Simulation summary

LAK on r2SCAN geometries gives an H atom (neighbours Ga at 1.58 Å (which has 4 O), Zn at 2.09 Å (4 O); nearest O at 2.66 and 2.70 Å) at an O vacancy holding one H (charge 0; as H on metal; the missing O was bonded to 1 Ga and 3 Zn; nearest metals Zn at 1.4 Å, Ga at 1.8 Å, Ga at 3.2 Å, Zn at 3.4 Å and Ga at 3.6 Å) in amorphous InGaZnO_x (In/Ga/Zn molar ratio 1/3/2) (remark: not checked against measurements; a learned potential made the glass; this form is never the stable one in HSE06) an isotropic ¹H hyperfine coupling of 1.2 MHz, a principal ¹H hyperfine value (smallest in size) of 0.3 MHz, a principal ¹H hyperfine value (middle in size) of 0.4 MHz and a principal ¹H hyperfine value (largest in size) of 2.8 MHz.
r²SCAN predicts that an H atom (neighbours Zn at 1.57 Å (which has 3 O), In at 1.95 Å (4 O); nearest O at 2.34 and 2.54 Å) at an O vacancy holding one H (charge 0; as H on metal; the missing O was bonded to 2 In and 2 Zn; nearest metals In at 1.9 Å, In at 2.2 Å, Zn at 2.3 Å, Zn at 2.5 Å and In at 3.5 Å) in amorphous In-Ga-Zn oxide (In:Ga:Zn = 1:1:4) (remark: not checked against measurements; a learned potential made the glass; it may ionize in a larger cell; this form is never the stable one in HSE06) has an isotropic ¹H hyperfine coupling of 6.3 MHz, a principal ¹H hyperfine value (smallest in size) of 4.9 MHz, a principal ¹H hyperfine value (middle in size) of 5.6 MHz and a principal ¹H hyperfine value (largest in size) of 8.5 MHz.
LAK on r2SCAN geometries predicts that an H that isn't a hydroxyl's at an O vacancy holding one H (charge 0; with one electron trapped on metals) in amorphous InGaZnO4 (remark: not checked against measurements; a learned potential made the glass; such forms are almost never the stable ones; most sites may ionize in a larger cell; some sites aren't minima in HSE06; some sites ionize in HSE06) has an isotropic ¹H hyperfine coupling (mean over 16 sites) of 58 MHz, an isotropic ¹H hyperfine coupling (lowest of 16 sites) of 3 MHz, an isotropic ¹H hyperfine coupling (highest of 16 sites) of 270 MHz, a scatter (1σ) of the isotropic ¹H hyperfine coupling (over 16 sites) of 72 MHz, an isotropic ¹H hyperfine coupling (mean over the 4 sites where it's bonded to 1 Ga) of 100 MHz and an isotropic ¹H hyperfine coupling (mean over the 3 sites where it's bonded to 1 Ga and 1 Zn) of 48 MHz.
HSE06 on r2SCAN geometries gives an H atom (neighbours Zn at 1.66 Å (which has 3 O), In at 2.18 Å (5 O); nearest O at 2.35 and 2.47 Å) with the most spin in its sphere at interstitial H (charge 0; as H on metal; nearest metals Zn at 1.7 Å, In at 2.2 Å, Zn at 2.3 Å, Zn at 2.7 Å and In at 3.2 Å) in amorphous ternary oxide containing indium and zinc in a mole ratio of 1 to 2 (remark: a learned potential made the glass; the structure isn't a minimum in HSE06; this form is never the stable one in HSE06) an isotropic ¹H hyperfine coupling of 912 MHz, a principal ¹H hyperfine value (smallest in size) of 910 MHz, a principal ¹H hyperfine value (middle in size) of 912 MHz and a principal ¹H hyperfine value (largest in size) of 914 MHz.
r²SCAN predicts that an H atom (neighbours Ga at 1.60 Å (which has 3 O), Zn at 1.92 Å (3 O); nearest O at 2.68 and 2.74 Å) at an O vacancy holding two H (charge +1; as two H on metals; the missing O was bonded to 2 Ga and 2 Zn; nearest metals Ga at 2.2 Å, Zn at 2.4 Å, Ga at 2.4 Å, Zn at 2.6 Å and Ga at 3.6 Å) in amorphous ternary oxide containing gallium and zinc in a mole ratio of 2 to 1 (remark: a learned potential made the glass; this form is never the stable one in HSE06) has an isotropic ¹H hyperfine coupling of -0.2 MHz, a principal ¹H hyperfine value (smallest in size) of -1.3 MHz, a principal ¹H hyperfine value (middle in size) of -1.6 MHz and a principal ¹H hyperfine value (largest in size) of 2.4 MHz.
HSE06 on r2SCAN geometries gives an H that isn't a hydroxyl's at an O vacancy holding one H (charge 0; with one electron trapped on metals) in amorphous InGaZnO_x (In/Ga/Zn molar ratio 2/3/1) (remark: not checked against measurements; a learned potential made the glass; such forms are almost never the stable ones; some sites may ionize in a larger cell) an isotropic ¹H hyperfine coupling (mean over 8 sites) of 83 MHz, an isotropic ¹H hyperfine coupling (lowest of 8 sites) of 4 MHz, an isotropic ¹H hyperfine coupling (highest of 8 sites) of 281 MHz and a scatter (1σ) of the isotropic ¹H hyperfine coupling (over 8 sites) of 101 MHz.
LAK on r2SCAN geometries gives an H atom (neighbours Zn at 1.76 Å (which has 4 O), Zn at 1.89 Å (4 O); nearest O at 2.27 and 2.30 Å) with the most spin in its sphere at interstitial H (charge 0; as H on metal; nearest metals Zn at 1.8 Å, Zn at 1.9 Å, Ga at 2.5 Å, Ga at 3.2 Å and Zn at 3.5 Å) in amorphous Ga-Zn oxide (Ga:Zn = 1:1) (remark: a learned potential made the glass; the structure isn't a minimum in HSE06; this form is never the stable one in HSE06) an isotropic ¹H hyperfine coupling of 800 MHz, a principal ¹H hyperfine value (smallest in size) of 797 MHz, a principal ¹H hyperfine value (middle in size) of 800 MHz and a principal ¹H hyperfine value (largest in size) of 802 MHz.
r²SCAN gives an H that isn't a hydroxyl's at an O vacancy holding one H (charge 0; with one electron trapped on metals) in amorphous In-Ga-Zn oxide (In:Ga:Zn = 1:4:1) (remark: not checked against measurements; a learned potential made the glass; such forms are almost never the stable ones; some sites may ionize in a larger cell; some sites aren't minima in HSE06) an isotropic ¹H hyperfine coupling (mean over 8 sites) of 67 MHz, an isotropic ¹H hyperfine coupling (lowest of 8 sites) of 1 MHz, an isotropic ¹H hyperfine coupling (highest of 8 sites) of 299 MHz and a scatter (1σ) of the isotropic ¹H hyperfine coupling (over 8 sites) of 103 MHz.
r²SCAN predicts that an H atom (neighbours Zn at 1.70 Å (which has 4 O), Zn at 1.70 Å (4 O); nearest O at 2.38 and 2.62 Å) at interstitial H (charge 0; as H on metal; nearest metals Zn at 1.7 Å, Zn at 1.7 Å, Zn at 2.6 Å, Zn at 3.3 Å and Ga at 3.4 Å) in amorphous InGaZnO_x (In/Ga/Zn molar ratio 1/3/6) (remark: a learned potential made the glass; the structure isn't a minimum in HSE06; this form is never the stable one in HSE06) has an isotropic ¹H hyperfine coupling of 302 MHz, a principal ¹H hyperfine value (smallest in size) of 300 MHz, a principal ¹H hyperfine value (middle in size) of 302 MHz and a principal ¹H hyperfine value (largest in size) of 304 MHz.
HSE06 on r2SCAN geometries gives an H atom (neighbours Ga at 1.53 Å (which has 3 O); nearest O at 2.71 and 2.72 Å) at an O vacancy holding one H (charge 0; as H on metal; the missing O was bonded to 3 Ga; nearest metals Ga at 1.8 Å, Ga at 2.0 Å, Ga at 2.1 Å, Ga at 3.2 Å and Ga at 3.4 Å) in amorphous Ga2O3 (remark: not checked against measurements; a learned potential made the glass; this form is never the stable one in HSE06) an isotropic ¹H hyperfine coupling of 60.7 MHz, a principal ¹H hyperfine value (smallest in size) of 54.9 MHz, a principal ¹H hyperfine value (middle in size) of 56.1 MHz and a principal ¹H hyperfine value (largest in size) of 71.2 MHz.
HSE06 on r2SCAN geometries predicts that an H atom (neighbours Zn at 1.83 Å (which has 4 O); nearest O at 2.27 and 2.40 Å) with the most spin in its sphere at interstitial H (charge 0; as H on metal; nearest metals Zn at 1.8 Å, Zn at 2.3 Å, Ga at 2.5 Å, Ga at 2.9 Å and Ga at 3.1 Å) in amorphous Ga-Zn oxide (Ga:Zn = 5:1) (remark: a learned potential made the glass; this form is never the stable one in HSE06) has an isotropic ¹H hyperfine coupling of 1200 MHz, a principal ¹H hyperfine value (smallest in size) of 1196 MHz, a principal ¹H hyperfine value (middle in size) of 1200 MHz and a principal ¹H hyperfine value (largest in size) of 1203 MHz.
r²SCAN gives an H atom (neighbours Zn at 1.83 Å (which has 4 O), Zn at 1.88 Å (4 O); nearest O at 2.20 and 2.26 Å) with the most spin in its sphere at interstitial H (charge 0; as H on metal; nearest metals Zn at 1.8 Å, Zn at 1.9 Å, Zn at 2.6 Å, Ga at 2.6 Å and Zn at 3.0 Å) in amorphous In-Ga-Zn oxide (In:Ga:Zn = 2:1:3) (remark: a learned potential made the glass; the structure isn't a minimum in HSE06; this form is never the stable one in HSE06) an isotropic ¹H hyperfine coupling of 929 MHz, a principal ¹H hyperfine value (smallest in size) of 928 MHz, a principal ¹H hyperfine value (middle in size) of 929 MHz and a principal ¹H hyperfine value (largest in size) of 930 MHz.